First-principles data

Formula, Symmetry, System, Method, Work function Φ [eV]
FeRuPtGe, Pmn21, (100) surface plane, DFT (r2SCAN), 4.73
Mg17Cd12, I-43m, (310) surface plane, DFT (r2SCAN), 3.75
Sc2SiAs, Cmcm, (010) surface plane, DFT (r2SCAN), 4.33
SrLaNiCu2, Cmcm, "(131) surface, no spin", DFT (r2SCAN), 2.95
Mo4NiGe3, I4/mcm, "(112) surface plane, no spin", DFT (r2SCAN), 4.40
NiIr3Si2, P-4m2, "(111) surface plane, no spin", DFT (r2SCAN), 5.19
FeTi2N3, P21/m, (110) surface plane, DFT (r2SCAN), 3.26
RuIr2Zn9, P63/mmc, (21-30) surface, DFT (r2SCAN), 4.41
LaNi4Si, Cmmm, "(130) surface plane, no spin", DFT (r2SCAN), 3.91
BaPdPt2, R-3m, (10-11) surface plane, DFT-PBEsol, 2.72
NiGaSn, Cmce, "(221) surface plane, no spin", DFT (r2SCAN), 4.41
LaNiRu, Imma, (103) surface plane, DFT (r2SCAN), 2.89
Hf2N, Pnnm, (110) surface plane, DFT (r2SCAN), 3.57
Sc2ON, I41/amd, (100) surface plane, DFT (r2SCAN), 1.77
Li4Pt21Cu14, C2/m, (001) surface plane, DFT (r2SCAN), 5.68
Mg13Cd4Al12, I-43m, (110) surface, DFT-PBEsol, 3.83